Calculated properties

At the HSE06 ΔSCF on r2SCAN+rVV10 geometries level, an N atom (in C6H19HfN3; bonded to 2 C and Hf) of reacted Hf(NMe2)4 (split into C6H19HfN3 (with H from the slab, on Hf and O) and C2H7N (with H from the slab, with no bond to the surface)) on hydroxylated monoclinic HfO2(-111), with 2.3 terminal OH, 2.3 bridging OH and 2.3 H2O per nm² (coverage 0.76 per nm²) (remark: not checked against measurements; other products may be lower) shows a N 1s XPS chemical shift vs. N bonded to 2 C and one Hf in gaseous tetrakis(dimethylamido)hafnium of -0.55 eV.
According to RPBE ΔSCF on r2SCAN+rVV10 geometries, an N atom (bonded to 2 C and Ti; N-C 1.45 Å, N-Ti 1.94 Å) of intact adsorbed Ti(NMe2)4 on bare Cu(111) (coverage 0.67 per nm²) (remark: not checked against measurements; the hole is probably overscreened in this small cell; a charge-transfer final state, so the main line may lie higher) has a N 1s binding energy shift with respect to N bound to 2 C and one Ti in gas-phase TDMAT (work function of the adsorbate-free surface added) of 0.00 eV.
At the PBEsol ΔSCF on HSE06 geometries level, an N atom (bonded to 1 Al at 1.90 Å and 3 Ga at 1.94 to 1.97 Å; 3.2 Å from the defect's centre; 1.6 Å into the Al0.25Ga0.75N from the interface at the N face (000-1) of GaN) at an N vacancy (charge +1; 1.6 Å into the Al0.25Ga0.75N from the interface at the N face (000-1) of GaN) in a stack of pseudomorphic Al0.25Ga0.75N/GaN(0001) (remark: atoms' shifts narrowly missed their lab check; one small model of the interface; the alloy is an ordered stand-in) shows a defect-induced shift in the N 1s binding energy of the same atom of 0.37 eV, a contribution of initial-state effects to the nitrogen 1s XPS shift compared with the same atom without the defect of 0.49 eV and a final-state contribution to the N 1s core-level shift relative to the same atom without the defect of -0.12 eV.
According to r2SCAN ΔSCF on r2SCAN+rVV10 geometries, an N atom (in H5N2Si; bonded to H, N and Si) of the adsorbed product of the step O-SiH3* + N2H4 → O-SiH2(NHNH2)* + H2 (earlier: SiH3(NiPr2) binds at O-H and loses NiPr2 as HNiPr2) on SiO2(101) (α-cristobalite, single SiOH: 4.9 nm⁻²) (θ = 0.61 nm⁻²) (remark: not checked against measurements; the product may have lower forms) has a N 1s binding energy shift relative to N bonded to 2 H and N in gas-phase N2H4 of -0.63 eV, an initial-state contribution to the N 1s core-level shift relative to N bonded to 2 H and N in gas-phase N2H4 of 0.80 eV and a N 1s final-state shift vs. N with 2 H and one N as nearest neighbors in N2H4 vapor of -1.43 eV.